an antiparallel bilayer of PtSe2 on ZrS2 with its upper layer shifted 5/6 of the cell's long diagonal from AbC CbA stacking (sites lettered from the bottom, anions in capitals, strained to a common lattice, AbC AcB is at 1/3) was studied in r²SCAN+rVV10 (remark: not checked against measurements), where its relative energy ΔE (reference: AbC AcB stacking) equals 51.99 meV per unit cell, its spacing of the atomic planes bounding the van der Waals gap equals 3.423 Å and its dipole potential step (upper vacuum relative to lower vacuum) equals 100.6 mV. an antiparallel bilayer of SnSe2 with its upper layer shifted 1/6 of the cell's long diagonal from AbC CbA stacking (at +4% biaxial strain, sites lettered from the bottom, anions in capitals, AbC AcB is at 1/3) was studied in r²SCAN+rVV10 (remark: not checked against measurements), where its relative energy ΔE (reference: AbC AcB stacking) equals 76.48 meV per unit cell, its spacing of the atomic planes bounding the van der Waals gap equals 3.548 Å and its dipole potential step (upper vacuum relative to lower vacuum) equals 6.9 mV. a stack of two oppositely oriented HfSe2 monolayers in the AbC CbA arrangement (biaxial strain ε = -2%, site order: bottom to top, uppercase = anion) was studied in HSE06-D3(BJ) on r²SCAN+rVV10 geometries (remark: not checked against measurements; sensitive to the layer spacing, which this method didn't relax), where its relative energy ΔE (reference: AbC AcB stacking) equals 112.45 meV per unit cell. antiparallel (AP) bilayer PtSe2 at 50% of the sliding displacement from AbC/AcB to AbC/BaC (biaxial strain ε = -4%, site order: bottom to top, uppercase = anion) was studied in r²SCAN+rVV10 (remark: not checked against measurements), where its relative energy ΔE (reference: AbC AcB stacking) equals 17.54 meV per unit cell and its spacing of the atomic planes bounding the van der Waals gap equals 3.272 Å. Within RPA@PBEsol on r²SCAN+rVV10 geometries, antiparallel (AP) bilayer SnS2 at 50% of the sliding displacement from AbC/AcB to AbC/BaC (biaxial strain ε = -4%, site order: bottom to top, uppercase = anion) (remark: not checked against measurements; sensitive to the layer spacing, which this method didn't relax) is found to have a relative energy ΔE (reference: AbC AcB stacking) of 11.04 meV per unit cell. Within r²SCAN+rVV10, antiparallel (AP) bilayer ZrSe2 at 50% of the sliding displacement from AbC/AcB to AbC/BaC (biaxial strain ε = -2%, site order: bottom to top, uppercase = anion) (remark: not checked against measurements) is found to have a relative energy ΔE (reference: AbC AcB stacking) of 12.59 meV per unit cell and a spacing of the atomic planes bounding the van der Waals gap of 3.240 Å. antiparallel (AP) bilayer HfS2 at 50% of the sliding displacement from AbC/AcB to AbC/BaC (biaxial strain ε = +2%, site order: bottom to top, uppercase = anion) was studied in rev-vdW-DF2 (remark: not checked against measurements; sensitive to the choice of valence shells), where its relative energy ΔE (reference: AbC AcB stacking) equals 12.27 meV per unit cell and its spacing of the atomic planes bounding the van der Waals gap equals 3.112 Å. Within optB86b-vdW, antiparallel (AP) bilayer PtS2 at 50% of the sliding displacement from AbC/AcB to AbC/BaC (biaxial strain ε = +4%, site order: bottom to top, uppercase = anion) (remark: not checked against measurements; sensitive to the choice of valence shells) is found to have a relative energy ΔE (reference: AbC AcB stacking) of 28.76 meV per unit cell and a spacing of the atomic planes bounding the van der Waals gap of 2.832 Å.